crystal & system & theory & remark & quadrupole coupling C_Q of ¹⁷O [MHz] \\
\hline
non-crystalline InGaZnO₄ formed by cooling at 3 kelvin per picosecond & O atom (bonded to 2 Ga and 1 Zn; 3.11 Å from the defect) at interstitial H (charge -1; as a hydroxyl; nearest metals Ga at 2.4 Å, Zn at 2.5 Å, Ga at 2.5 Å, Zn at 2.7 Å and Zn at 2.8 Å) & HSE06 on r2SCAN geometries & such values missed their lab check; a learned potential made the glass; it may ionize in a larger cell; metals trap two of the electrons, and in HSE06 such forms are almost never as stable as charge +1; includes a lasting rearrangement of the glass & 5.04 \\